Calculated properties

formula; method; remark; result; measured
VP4 on β-Ga2O3(010); r²SCAN with HSE06 band edges; this method failed its lab check; "electron barrier 0.38 eV; hole barrier 3.81 eV"; -
orthorhombic Ca2SnO4 (101) with a cubic LaSb (100) overlayer; r²SCAN+rVV10 with HSE06 band edges; this method failed a lab check: a barrier's change between two metals on one substrate; "electron barrier 0.82 eV; hole barrier 3.66 eV"; -
hexagonal Li3N (10-10) with a cubic Ni (110) overlayer; r²SCAN+rVV10 with HSE06 band edges; this method failed a lab check: a barrier's change between two metals on one substrate; "electron barrier 0.22 eV; hole barrier 1.79 eV"; -
Pt2Si/InAs (110) Schottky contact; r²SCAN with HSE06 band edges; "this method failed a lab check: a barrier's change between two contacts on one III–V crystal; this method failed a lab check: a barrier's change between two nitrides or other such compounds on Si or Ge"; "electron barrier -0.54 eV; hole barrier 0.79 eV"; -
C2/m Sr2Ru3O10(10-1) on Fd-3m Ge(100); r²SCAN+rVV10 with HSE06 band edges; this method failed a lab check: a barrier's change between two metals on one substrate; "electron barrier 0.76 eV; hole barrier -0.09 eV"; -
monolayer PtS2 on Mg(0001); r²SCAN+rVV10 with HSE06 band edges; "the sheet didn't stay whole; this method failed a lab check: a barrier's change between two contacts, against spectra"; "electron barrier 1.263 eV; hole barrier 1.387 eV"; -
rutile-structured SiO2 (110) covered by Au (001); r²SCAN+rVV10 with HSE06 band edges; -; electron barrier 3.95 eV; Au on SiO2 (amorphous): Schottky barrier for electrons = 4.2 eV (film)
a-Ta0.7Si0.3O2.35 deposited on GaN; r²SCAN with hybrid band edges; "a learned potential made the glass; this method failed a lab check: barrier for electrons"; electron barrier 1.456 eV; -
PdSn4/ZnSe (110) Schottky contact; r²SCAN with HSE06 band edges; this method failed its lab check; "electron barrier 0.87 eV; hole barrier 1.42 eV"; -
tetragonal HgCdTe2 (100) [zincblende (110)] with a cubic LaMg (110) overlayer; r²SCAN+rVV10 with HSE06 band edges; this method failed a lab check: a barrier's change between two metals on one substrate; "electron barrier -0.34 eV; hole barrier 0.77 eV"; -
RhTe on β-Ga2O3(001); r²SCAN with HSE06 band edges; this method failed its lab check; "electron barrier 0.94 eV; hole barrier 3.25 eV"; -
Au3In/AlGaSb2 (001) Schottky contact; r²SCAN with HSE06 band edges; this method failed its lab check; "electron barrier 0.58 eV; hole barrier 0.26 eV"; -